First-principles data

| compound | system | theory | remark | reaction energy including product desorption [eV] | desorption energy of the gaseous product [eV] |
|---|---|---|---|---|---|
| otherwise bare Si(001)-2×1 surface with rebonded SB-type steps | reaction H* + H* → H2(g) (recombinative desorption) at the two atoms of the upper terrace's last dimer (Si-H and Si-H), 4.73 nm² supercell | r²SCAN+rVV10 | not checked against measurements; other bonds change too; the steps were kept buckled, though a level form with spins is lower in some methods | 1.98 | 0.04 |